When PdAg2F5 [C2/m] is calculated with vdW-DF3-opt2 (remark: doubtful: it includes the strain energy of another functional's geometry), the ΔE_f is -1.20 eV per atom.
When ZrHfCd2N4 [Imma] (Imma atomic arrangement with 62% mixed pairs) is calculated with HSE06 hybrid DFT (remark: doubtful: it includes the strain energy of another functional's geometry), the ΔE_f is -0.67 eV per atom.
When AlAuOSe [P4/nmm] is calculated with MACE-MPA-0 (machine-learned potential) (remark: doubtful: it includes the strain energy of another functional's geometry), the ΔE_f is -0.96 eV per atom.
When MgCu2TiS4 [I-4] is calculated with DFT (PBEsol), the ΔE_f is -0.91 eV per atom.
We ran HSE06 hybrid DFT on Pb2Zr3HfAs2 [P-3m1] (P-3m1 atomic arrangement with 17% mixed pairs) (remark: doubtful: it includes the strain energy of another functional's geometry) and found that its ΔE_f is -0.75 eV per atom.
When HfMo2TiO8 [P2/m] is calculated with r2SCAN meta-GGA, the ΔE_f is -2.79 eV per atom.
When Ru3CoNb2 [Cmmm] is calculated with DFT (PBEsol), the ΔE_f is -0.19 eV per atom.
We ran r2SCAN meta-GGA on a sheet of HfSnSSe3 and found that its ΔE_f is -0.97 eV per atom.
We ran r²SCAN+D3(BJ) on HfSeTe [P21/m] and found that its ΔE_f is -1.27 eV per atom.
When SrPbF6 [R-3] is calculated with DFT (PBEsol), the ΔE_f is -2.68 eV per atom.
When Zn3Sn2Se2Te3 [C2/m] is calculated with DFT (PBEsol), the ΔE_f is -0.27 eV per atom.
When CuNi3Co4 [P2/m] is calculated with vdW-DF2 (remark: doubtful: it includes the strain energy of another functional's geometry), the ΔE_f is 0.14 eV per atom.
We ran HSE06 hybrid DFT on VInBaF6 [P312] and found that its ΔE_f is -3.18 eV per atom.
We ran MS-PBEl on Sc2Te2ClBr [Cm] (remark: doubtful: it includes the strain energy of another functional's geometry) and found that its ΔE_f is -1.49 eV per atom.
We ran DFT (PBEsol) on Ru3Ni2Al5 [P2/m] and found that its ΔE_f is -0.71 eV per atom.
When InTe2 [P-3m1] is calculated with HSE06+D3(BJ), the ΔE_f is -0.21 eV per atom.
When ScSiGe [Cmcm] is calculated with RPA@r²SCAN, the ΔE_f is -0.37 eV per atom.
When MnPd3Ag4 [Immm] (spins ferromagnetic) is calculated with optB88-vdW (remark: doubtful: it includes the strain energy of another functional's geometry), the ΔE_f is -0.09 eV per atom.
We ran SCAN+rVV10 on Bi2Na2O2SSe [Cmm2] (ordered Cmm2 structure) (remark: doubtful: it includes the strain energy of another functional's geometry) and found that its ΔE_f is -1.00 eV per atom.
We ran SCAN on BaFeSbO6 [P312] (spins ferromagnetic) (remark: doubtful: it includes the strain energy of another functional's geometry) and found that its ΔE_f is -1.95 eV per atom.
We ran rMS-RPBEl on VRu2O6 [Cmmm] (remark: doubtful: it includes the strain energy of another functional's geometry) and found that its ΔE_f is -1.27 eV per atom.
When Bi2NaKRb4 [P-6m2] is calculated with optB86b-vdW, the ΔE_f is -0.41 eV per atom.
When B2PAs [I-42d] is calculated with r2SCAN meta-GGA, the ΔE_f is -0.30 eV per atom.
We ran DFT-LDA on MoTaCr2C4 [Pmm2] (remark: doubtful: it includes the strain energy of another functional's geometry) and found that its ΔE_f is -0.13 eV per atom.
When Ga2HgCoSr [P4/mmm] is calculated with r2SCAN meta-GGA, the ΔE_f is -0.26 eV per atom.
We ran PET-OMat-S (machine-learned potential) on Ta4ReWMnFe [Pmm2] and found that its ΔE_f is -0.22 eV per atom.
When CdCa [Pnma] is calculated with DFT-LDA, the ΔE_f is -0.36 eV per atom.
When BeTl2SiTe4 [Fmm2] is calculated with DFT (PBEsol), the ΔE_f is -0.19 eV per atom.
We ran r2SCAN meta-GGA on ZnV2O [Cmcm] and found that its ΔE_f is -1.06 eV per atom.
When AgAuC4N4 [P2/c] is calculated with DFT (PBEsol) (remark: doubtful), the ΔE_f is 0.59 eV per atom.
We ran r²SCAN-L on Mg3Nb2Se8 [C2/m] (remark: doubtful: it includes the strain energy of another functional's geometry) and found that its ΔE_f is -0.94 eV per atom.
We ran vdW-DF2 on ZnS2O7 [P-1] (remark: doubtful: it includes the strain energy of another functional's geometry) and found that its ΔE_f is -1.31 eV per atom.